DFT results

Cu4Ti3 in I4/mmm, -2% biaxial strain in the (001) plane by r2SCAN+D3(BJ)-ATM → magnetic moment 0.07 μB/atom